Calculated properties

O_i point defect near the interface of a-HfO<sub>2</sub> on a-In<sub>2</sub>O<sub>3</sub>, 1.0 Å deep in a-In<sub>2</sub>O<sub>3</sub> from interface 1, coordination 1 Hf + 2 In (q = +2), 2 Hf + 2 In (q = -2) / TASK (remark: one site in one model; the glass itself may hold the carrier; the defect moves or rebonds away from this site; not converged with the cell's size; its depth differs with its charge; the same calculation in HSE06 missed its lab check) / transition level above valence band of amorphous In2O3 (0/-2): 0.79 eV